diffusion of Zn along the (11-21)[1-100] symmetric tilt GB in hcp Ru by DFT-r2SCAN (remark: this method missed its lab check) → Zn_Ru–V_Ru pair migration barrier along [1-100] 1.43 eV, Zn_Ru–V_Ru pair migration barrier along [11-2-6] 1.43 eV